Calculated properties

formula	space group	case	theory	result
BaPbTi2O6	Amm2	-0.8% uniaxial strain along [001]	PBEsol	strain energy per atom 0.487 meV/atom; uniaxial tensile stress (negative in compression) -1.283 GPa
ScGa₃B₄O₁₂	R32, No. 155	-	HSE06	calculated lowest direct band-gap energy E_dir 5.625 eV
ordered TiNiGe₀.₂₅Si₀.₇₅	Pm, No. 6	shear strain of +6.75% between the [010] and [001] directions	PBE	DOS within ~0.4 eV of EF 0.533 states/eV per atom
Sr₂NbZrO₆	P4/mmm, No. 123	external pressure of 2 GPa	PBEsol	DOS within ~0.2 eV of EF 0.208 states/eV per atom